With r2SCAN, we obtain for the (10-1) surface of Na3AlH6 [#14] (terminated by H over H, H and Na3Al) a tensile surface stress averaged over directions of 0.6 N/m.
Calculations on the (001) surface of KSn2Br5 [I4/mcm] (ending in half a plane of Sn2Br over 2 Br) with r2SCAN+rVV10 yield a tensile surface stress averaged over directions of 0.4 N/m.
Calculations on the (011) surface of InOF [#70] (terminated by half a plane of F over O) with r2SCAN yield a tensile surface stress averaged over directions of 3.6 N/m.
Calculations on the (10-10) surface of UCoGa [#189] (terminated by half a plane of UCoGa over Ga) with r2SCAN yield a tensile surface stress averaged over directions of 1.0 N/m.